1. NbAl31Bi16Sb16 (C2), (210) surface: r2SCAN+rVV10 γ_surf 0.7 J/m^2
2. (103) GaTaIr2 surface (P4/mmm): r2SCAN γ_surf 2.2 J/m^2
3. (010) GaAgTeS surface (Cc): r2SCAN+rVV10 γ_surf 0.4 J/m^2
4. (111) BiCaO3 surface (P21/c): r2SCAN+rVV10 γ_surf 1.0 J/m^2
5. (10-1) NaGeSbO5 surface (C2/c): r2SCAN γ_surf 1.3 J/m^2
6. (010) Ga8InCd16Ag7S32 surface (Cm): r2SCAN (remark: perhaps lowered by a distortion) γ_surf 0.6 J/m^2
7. (301) SrBaSb3 surface (Pnna): r2SCAN+rVV10 (remark: perhaps lowered by a distortion) γ_surf 0.6 J/m^2
8. (010) SbPS4 surface (P-1): r2SCAN+rVV10 γ_surf 0.1 J/m^2
9. (013) Ga9Pd2Ca3 surface (Immm): r2SCAN γ_surf 1.1 J/m^2
10. (10-11) hexagonal RuZrAs surface: r2SCAN+rVV10 γ_surf 2.0 J/m^2
11. (210) Al2RhLi surface (Fm-3m): r2SCAN+rVV10 γ_surf 1.8 J/m^2
12. (110) Mn5Cu2NdO12 surface (Immm): r2SCAN γ_surf 1.3 J/m^2